Compound, Symmetry, Functional, Remark, top zone-centre optical mode [1/cm]
Ba2SrZr3O9, Amm2, SevenNet-l3i5 (machine-learned potential), without LO-TO splitting, 758
Ga2N4ScY, "I-4, no. 82", PET-OMat-S+D3(BJ) (machine-learned potential), without LO-TO splitting, 600